According to DFT (LDA), MoAgP2Se6 [C2, no. 5] has a largest spin moment on one atom of 2.050 μB. At the rSCAN level, a two-dimensional crystal of vanadium(IV) selenide (both in-plane lattice constants changed by +2%) shows a largest spin moment on one atom of 1.120 μB, an energy relative to the unstrained cell of 8.709 meV/atom and a mean in-plane stress, positive in tension of 2.212 N/m. At the DFT (LDA) level, MnZn2Te3 [Imm2] (remark: not the ground state) shows a largest spin moment on one atom of 4.079 μB. According to PBEsol+U, Cr2O3 [R-3c] has a largest spin moment on one atom of 2.658 μB. Measurements on it find an ordered moment of 2.8 μB (corundum, for Cr, neutron diffraction). According to DFT (LDA), CaMnAsBi [I4/mmm, no. 139] (biaxially strained by +3% in the (001) plane) has a largest spin moment on one atom of 4.021 μB. At the AM05 level, magnesium cobalt oxide (MgCoO2) [Pmmm, no. 47] (biaxially strained by +2% in the (100) plane) shows a largest spin moment on one atom of 2.289 μB. According to DFT-PBEsol, rubidium chromium bromide (Rb3CrBr6) [I4/mmm, no. 139] (under 2 GPa) has a largest spin moment on one atom of 2.697 μB. According to DFT-PBEsol, Fe3Li3TeO8 [R-3m, no. 166] has a largest spin moment on one atom of 3.743 μB.